* Ba4GeSiS8 in Pmc21, (010) surface, ending in Ba over 2 S: r²SCAN+rVV10 Δz of surface Ba (positive away from the slab center) -0.19 Å
* BaZn$_2$(001) surface in C2/c, no. 15, Zn termination above Ba: DFT (r2SCAN) Δz of surface Zn (positive away from the slab center) -0.38 Å
* ScPtZn$_2$(021) surface in Pmmn, no. 59, PtZn termination above ScZn: DFT (r2SCAN) Δz of surface Zn (positive away from the slab center) 0.02 Å, Δz of surface Pt (positive away from the slab center) -0.14 Å
* Sr$_2$Zn$_2$Sb$_2$O(11$\bar{2}$0) surface in P6$_3$/mmc, no. 194, Sr$_2$Zn$_2$Sb$_2$O termination above Sr$_2$Zn$_2$Sb$_2$O: DFT (r2SCAN) Δz of surface Zn (positive away from the slab center) -0.18 Å, Δz of surface Sb (positive away from the slab center) 0.18 Å, Δz of surface O (positive away from the slab center) -0.18 Å
* V$_8$Cr$_2$Ir(51$\bar{1}$) surface in C2/m, no. 12, V$_8$Cr$_2$Ir termination above V$_8$Cr$_2$Ir: DFT (r2SCAN) Δz of surface V (positive away from the slab center) -0.04 Å, Δz of surface Cr (positive away from the slab center) -0.13 Å, Δz of surface Ir (positive away from the slab center) -0.12 Å
* antiperovskite Sr$_3$BiN(110) surface, a half layer of Sr termination above SrBiN: r²SCAN+rVV10 (remark: The ionisation energy lies outside the usual range, so it may be wrong) Δz of surface Sr (positive away from the slab center) -0.44 Å
* HoCrB4 in Pbam, (100) surface, ending in B (out of HoCrB2) over B, HoCrB (out of HoCrB2) and B: DFT (r2SCAN) Δz of surface B (positive away from the slab center) -0.30 Å
* La$_5$AuSe$_4$(001) surface in Immm, no. 71, a half layer of LaAu termination above LaSe: r²SCAN+rVV10 Δz of surface La (positive away from the slab center) -0.23 Å, Δz of surface Au (positive away from the slab center) -0.20 Å